Calculated properties

At the r2SCAN+rVV10 level, amorphous Si81La10B9 oxynitride with 77% N (remark: a learned potential made the glass) shows a longitudinal sound velocity of 7.78 km/s and a transverse elastic wave velocity of 4.41 km/s.
According to r2SCAN+rVV10, amorphous silicon boron aluminum oxynitride (B/(Si+B+Al) = 0.32, Al/(Si+B+Al) = 0.09, N/(N+O) = 0.06) (remark: a learned potential made the glass) has a longitudinal sound velocity of 5.82 km/s and a transverse elastic wave velocity of 3.35 km/s.